First-principles data

Within r2SCAN meta-GGA, ordered Mg0.5Zn0.5O (space group I-42d, No. 122) is found to have a hole effective mass in the ab plane of 3.1 m₀ and a m*h,∥c of 2.4 m₀.
Within r2SCAN + spin-orbit coupling, Sr4HfP4 (space group P-43n) is found to have a spin splitting ΔEVB of 0.00 meV and a spin splitting of the conduction band of 0.00 meV.
MgTl2Cl3F (space group Immm, No. 71) was studied in r2SCAN+rVV10, where its effective mass of electrons along the crystallographic a axis equals 0.21 m₀, its me* along b equals 0.34 m₀ and its conduction-band effective mass along c equals 33 m₀.
Mg3HfIn4 (space group I4/mmm) was studied in r2SCAN meta-GGA, where its interband contribution to ε2 at 0.5 eV equals 84, its interband contribution to ε2 at 0.75 eV equals 68, its interband contribution to ε2 at 1 eV equals 52, its interband contribution to ε2 at 1.25 eV equals 42, its interband contribution to ε2 at 1.5 eV equals 37 and its interband contribution to ε2 at 2 eV equals 32.
Within r2SCAN+U, the barium manganese thorium oxide Ba4Mn3ThO12 (space group R-3m, No. 166) is found to have an EFG Vzz (Th) of -14.4 ×10²¹ V/m², an EFG asymmetry (Th) of 0.04, an unsigned quadrupole coupling constant (QCC) of Th of 1081 MHz and a Th NQR frequency ν_NQR (highest line) of 324 MHz.
RbCeHg2I8 (space group P-1) was studied in r2SCAN+U, where its Hg–I nearest-neighbor distance equals 2.72 angstrom, its Ce–I nearest-neighbor distance equals 3.06 angstrom and its Rb–I nearest-neighbor distance equals 3.61 angstrom.
ZrCu2Zn10 intermetallic (space group Fmmm, No. 69) was studied in r2SCAN meta-GGA, where its optical reflectivity R at 450 nm equals 53 %, its optical reflectivity R at 550 nm equals 52 %, its optical reflectivity R at 633 nm equals 56 % and its optical reflectivity R at 650 nm equals 58 %.
Ti4Pd3Au2 intermetallic (space group C2/m, No. 12) was studied in r2SCAN meta-GGA, where its mean Ti Bader volume equals 10.7 Å3, its mean Pd Bader volume equals 18.8 Å3 and its mean Au Bader volume equals 21.9 Å3.
Within r2SCAN meta-GGA, Na2AuH5 (space group I4mm) is found to have a ΔEf of -0.15 eV/atom.
Within r2SCAN+U, the iron molybdenum oxide Fe2Mo3O8 (space group Cmc21, No. 36) is found to have a TCW of -37 K. As measured, Fe2Mo3O8 (P63mc) has a Curie-Weiss temperature of -75 K (along c).
Within r2SCAN meta-GGA, EuZnIO6 (space group P312) is found to have a hole effective mass in the ab plane of 2.8 m₀ and a m*h,∥c of 4.6 m₀.
BaCoZnGa2 intermetallic (space group P4/mmm, No. 123) was studied in r2SCAN meta-GGA, where its ħω_p (intraband, unscreened) equals 2.47 eV, its lowest bare plasma energy over all polarisations equals 2.29 eV, its lowest volume plasmon energy Ep equals 12.25 eV, its absorptance averaged over the solar spectrum in the opaque limit equals 51 %, its luminous transmittance T_lum for a 10 nm thin film equals 19 % and its width of the energy range where the principal components of Re ε differ in sign equals 0.00 eV.